DFT results

Crystal, Case, Functional, Remark, Result
"Li+Si co-substituted GaN in the zinc blende structure (cation site fractions: Li 2.08%, Si 4.17%)", "cell and ions relaxed to zero stress, single Ga45Si2LiN48 SQS cell", DFT-PBEsol, the same calculation in HSE06 missed its lab check, calculated band gap (counting any defect levels) 1.4 eV
a bilayer of ZrSSe (S-Zr-Se from the bottom) on HfSe2 in AbC BcA stacking, "sites lettered from the bottom, anions in capitals, strained to a common lattice", rev-vdW-DF2 with spin-orbit coupling, "not checked against measurements; rough, as the gap is nearly or fully closed", calculated band gap 0.1 eV
Mg-doped polar orthorhombic Hf0.5Zr0.5O2 (Pca2₁) with Mg on 6.25% of cation sites and charge-compensating vacancies on 3.12% of O sites, "+2% biaxially strained (001) film, disorder represented by a single Hf15Zr15Mg2O62 SQS, concerted polarization flip, polar and spacer layers exchanging roles", HSE06 on r2SCAN+rVV10 geometries, -, calculated band gap (at the transition state) 5.2 eV
polar orthorhombic HfO2 doped with 3.12% Ca (cation-site basis) with both compensating (1.56%) and uncompensated (3.12%) vacancies on the O sites, "stress-free, one Hf31CaO61 SQS, most favourable unconstrained ferroelectric reversal path identified in a cell of 32 f.u.", HSE06 on r2SCAN+rVV10 geometries, the saddle is unconfirmed, calculated band gap (at the transition state) 2.4 eV
"oxygen-deficient m-ZrO2, S.G. P21/c, 1.56% of the oxygen sublattice vacant without charge compensation", "in-plane lattice fixed to that of the (001)-oriented polar phase under +2% biaxial strain, own lowest-energy orientation, Zr32O63 supercell", HSE06 on r2SCAN+rVV10 geometries, not checked against measurements, calculated band gap (counting any defect levels) 2.2 eV
0°-aligned CdBr2 bilayer with AbC-BcA stacking order, "stacking order: bottom → top, anions: uppercase", rev-vdW-DF2, not checked against measurements, calculated band gap 2.9 eV
Al/V co-doped tetragonal Hf0.5Zr0.5O2 (P42/nmc) with 9.38% Al and 9.38% V on the cation sites, "cell and ions relaxed to zero stress, single Hf13Zr13Al3V3O64 SQS cell", HSE06 on r2SCAN+rVV10 geometries, "not checked against measurements; the tetragonal cell is distorted, and is tetragonal only on average", calculated band gap (counting any defect levels) 3.7 eV
rock salt GaN with Be on 4.17% of the cation sites and Si on 4.17% of the cation sites, "stress-free, one quasi-random Ga44Be2Si2N48 cell", HSE06 on r2SCAN+rVV10 geometries, this method missed its lab check, calculated band gap (counting any defect levels) 2.0 eV
"antipolar orthorhombic (Pbca) HfO2 doped with 12.5 cat.% Y, charge-compensated by oxygen vacancies on 3.12% of the O sites", "in-plane lattice fixed to the polar phase's (111) plane at +2% biaxial strain, most stable orientation of this phase, one Hf28Y4O62 special quasirandom structure", HSE06 on r2SCAN+rVV10 geometries, not checked against measurements, calculated band gap (counting any defect levels) 5.7 eV
Ba/Mo co-doped tetragonal HfO2 (P42/nmc) with 3.12% Ba and 3.12% Mo on the cation sites, "cell and ions relaxed to zero stress, single Hf30BaMoO64 SQS cell", HSE06 on r2SCAN+rVV10 geometries, not checked against measurements, calculated band gap (counting any defect levels) 3.6 eV
"Ga+La co-substituted AlN in the zinc blende structure (cation site fractions: Ga 12.5%, La 12.5%)", "cell and ions relaxed to zero stress, single Al36Ga6La6N48 SQS cell", DFT (LDA), the same calculation in HSE06 missed its lab check, calculated band gap (counting any defect levels) 2.3 eV
t-HfO2:Ca (P42/nmc) with 6.25% Ca on the cation sublattice and 3.12% charge-compensating V_O on the O sublattice, "in-plane lattice fixed to the polar phase's (111) plane at 0% biaxial strain, most stable orientation of this phase, one Hf30Ca2O62 special quasirandom structure", r2SCAN+rVV10, "not checked against measurements; the tetragonal cell is distorted, and is tetragonal only on average", calculated band gap (counting any defect levels) 4.7 eV